Simulation summary

Within DFT (r2SCAN), TiTa3Nb2Ge3 (R3) (remark: doubtful: the cell and its end members may not have kept one structure) is found to have a TiNb5Ge3–TiTa5Ge3 mixing energy (R3 endmembers as reference) of 5.531 meV atom⁻¹.